{"formula": "rutile GeO2", "sg": "P42/mnm", "case": "Ni on Ge's site, charge -1, spin 1/2, about D2h symmetry, nucleus: Ni with 6 O at 1.88 to 2.00 Å, part of the defect and with the most spin", "xc": "r²SCAN on HSE06 geometries", "remark": "transition-metal guests' couplings missed their lab check; much of the isotropic part may be the PAW potential's error; the orbital term is left out, and may be large", "isotropic ⁶¹Ni hyperfine interaction [MHz]": 50.0}
{"formula": "cubic Y2O3", "case": "Ni substitutional on Y, charge -1, spin 1, on the Y site with 6 O at a mean 2.28 Å, about S6 symmetry, nucleus: Ni with 6 O at 2.24 Å, part of the defect and with the most spin", "xc": "DD-PBE0 on HSE06 geometries", "remark": "transition-metal guests' couplings missed their lab check; much of the isotropic part may be the PAW potential's error; the orbital term is left out, and may be large", "isotropic ⁶¹Ni hyperfine interaction [MHz]": 75.0}
{"formula": "3C-SiC", "sg": "F-43m", "case": "Ni on Si's site, 3C polytype, charge 0, spin 1, about Cs symmetry, nucleus: Ni with 4 C at 1.95 to 1.96 Å, part of the defect and with the most spin", "xc": "PBEsol on HSE06 geometries", "remark": "transition-metal guests' couplings missed their lab check; much of the isotropic part may be the PAW potential's error; the orbital term is left out, and may be large", "isotropic ⁶¹Ni hyperfine interaction [MHz]": 18.3}
{"formula": "zincblende SiGe", "case": "Ni substitutional on Si, an ordered alloy, charge +1, spin 1/2, about C3v symmetry, nucleus: Ni with 4 Ge at 2.31 to 2.35 Å, part of the defect and with the most spin", "xc": "r²SCAN on HSE06 geometries", "remark": "transition-metal guests' couplings missed their lab check; sensitive to the k-mesh; much of the isotropic part may be the PAW potential's error; rough, as it's sensitive to the k-mesh; the orbital term is left out, and may be large", "isotropic ⁶¹Ni hyperfine interaction [MHz]": 16.0}
{"formula": "α-Al2O3", "case": "Ni interstitial, charge +2, spin 1, about S6 symmetry, nucleus: Ni with 6 O at 1.97 Å and 2 Al at 2.24 Å, part of the defect and with the most spin", "xc": "PBEsol on HSE06 geometries", "remark": "transition-metal guests' couplings missed their lab check; much of the isotropic part may be the PAW potential's error; the orbital term is left out, and may be large", "isotropic ⁶¹Ni hyperfine interaction [MHz]": 56.8}